With r2SCAN, we obtain for chalcopyrite CdGeAs2 (I-42d) an atomic volume of 25.3 A^3/atom.